DFT results

Crystal, Symmetry, Case, Functional, Remark, Result
TaWMo2As2P2, Pm, 1 + 1 superlattice, DFT (PBE), -, average DOS within approximately ±0.4 eV of the Fermi level 0.481 states/eV per atom
Li4BaNaSi2, Pmm2, 1 + 1 superlattice, DFT (PBE), doubtful, average DOS within approximately ±0.4 eV of the Fermi level 0.425 states/eV per atom
ZnFeCo2, P4/mmm, -, DFT (PBEsol), -, average DOS within approximately ±0.4 eV of the Fermi level 0.820 states/eV per atom; spin polarisation near the Fermi level -41.57 %; maximum atom-resolved spin moment 2.685 μB
FePdNiPt, P4/mmm, 1 + 1 superlattice, WC, -, average DOS within approximately ±0.4 eV of the Fermi level 0.949 states/eV per atom; spin polarisation near the Fermi level -54.74 %; maximum atom-resolved spin moment 3.118 μB
ZrHfCN, P4/mmm, -, DFT (r2SCAN), -, average DOS within approximately ±0.4 eV of the Fermi level 0.225 states/eV per atom
Ti2CoRuPt2Cu2, Pmmm, 1 + 1 superlattice, MS2, doubtful, average DOS within approximately ±0.4 eV of the Fermi level 0.387 states/eV per atom; spin polarisation near the Fermi level -31.64 %
NiSi2 (nickel disilicide), Fm-3m, -, DFT (PBEsol), -, average DOS within approximately ±0.4 eV of the Fermi level 0.292 states/eV per atom
HfZrTa2S8, P2/m, -, DFT (LDA), -, average DOS within approximately ±0.4 eV of the Fermi level 0.352 states/eV per atom